First-principles data

r2SCAN+rVV10 gives AuH6NaSi (P1, no. 1) a me* at 24° from [10−1] of 0.24 m_e, a me* at 4° from [1−11] of 1.3 m_e and an effective electron mass at 20° to the b* axis of 1.4 m_e. r2SCAN+U+rVV10 gives Cs3HgMn2Cl9 (R-3m) a me* in the ab plane of 0.71 m_e and an electron mass parallel to the c-axis of 0.74 m_e.